Compound	Case	Theory	Remark	Bader charge of Mo (ground state) [e]	Bader charge of Mo (with the core hole, counting its charge) [e]
bare Mo(110)	surface Mo atom (bonded to 10 Mo, and to 2 C of the adsorbate; level with the adsorbate-free surface's top heavy atom; one of 2 alike) beside reacted C2H4 (split into C2H2 (on Mo) and 2 × H (on Mo)), coverage 0.89 per nm²	r2SCAN on r2SCAN+rVV10 geometries	other products may be lower	0.33	-0.13